Within HSE, the (110) surface of ZnGa4Al5 (P2/m) (8.1 Å film) (remark: doubtful) is found to have a DOS near EF (about ±0.2 eV) of 0.343 states/eV per atom.

A neutral K interstitial in Br6K2SnSr (R3) (supercell of 30 atoms) was studied in HSE, where its theoretical maximum gap around the Fermi energy equals 2.702 eV, its theoretical E_gap (HOMO-LUMO) equals 1.251 eV, its cell spin magnetic moment equals 1 μ_B and its highest spin magnetic moment among all atomic sites equals 0.397 μ_B.

Hf4Ti2Si3Ge (Amm2) was studied in PET-OMat-S (machine-learned potential), where its formation energy from the elements equals -0.77 eV atom⁻¹.

Within GGA-PBEsol, a Pr atom occupying a Ce lattice site in fluorite CeO2 (sublattice concentration 1/16) is found to have a theoretical maximum gap around the Fermi energy of 1.398 eV and a theoretical E_gap (HOMO-LUMO) of 0.000 eV. In experiments on undoped CeO2 (Fm-3m), the band gap is 3.2 eV (approximate value).